{"compound": "Ca2(OH)2BrCl", "space_group": "No. 156", "method": "hybrid DFT (HSE06)", "theoretical least direct gap [eV]": 5.80, "theoretical band gap with spin-orbit coupling [eV]": 5.62, "theoretical least direct gap with spin-orbit coupling [eV]": 5.62}
{"compound": "Pb2YPaS6", "space_group": "No. 146", "method": "r2SCAN+rVV10", "distance to the next valence band [eV]": 0.09}